DFT results

| Crystal | Symmetry | System | Method | Result |
|---|---|---|---|---|
| eta-carbide-type Ti<sub>3</sub>Cu<sub>3</sub>O | - | Fe atom occupying a Cu lattice site (6-fold site), substitution level 1/12 | r2SCAN | density of states within about 0.4 eV of the Fermi energy 0.751 states/eV per atom; DOS spin polarization near E<sub>F</sub> 6.77 %; net magnetic moment of the simulation cell (spin only) 2.877 μ_B; maximum local spin moment 2.934 μ_B |
| Cu3AsS4 | P-43m | Ir substituting for Cu, 1 in 12 | PBEsol | density of states within about 0.4 eV of the Fermi energy 0.394 states/eV per atom |
| Ta<sub>12</sub>GeSe<sub>23</sub> | P31m, trigonal | - | SG4 | density of states within about 0.4 eV of the Fermi energy 0.651 states/eV per atom |
| BaNi<sub>2</sub>Al<sub>9</sub> | P6/mmm, hexagonal | - | LAK | density of states within about 0.4 eV of the Fermi energy 0.320 states/eV per atom |